FeCoO2 [P4/mmm] | PBEsol (remark: not the ground state) | calculated bandgap energy: 0.0 eV